First-principles data

[DFT-HSE06] CuMoSe4 [P-1], P-1 order with 67% unlike pairs (remark: doubtful: it includes the strain energy of another functional's geometry): energy per atom referenced to the P-1-ordered phase with 0% unlike pairs = 23.81 meV/atom